Computed values

[vdW-DF-cx] cadmium antimonide (CdSb) (Pbca), (0 1 0) slab, 12.2 Å film: ionisation energy = 4.47 eV
[PBE+D3(BJ)] Mo₂S₃Se (P2₁/m), ultrathin sheet, 1 layer (remark: doubtful): ionisation energy = 5.52 eV
[DFT-PBE] (0 1 0) GaBO₂S surface (Ima2), 18.0 Å film: ionisation energy = 6.17 eV
[optB88-vdW] Ge₄SSe₃ (Pmc2₁), ultrathin sheet, 2 layers (remark: doubtful): ionisation energy = 4.87 eV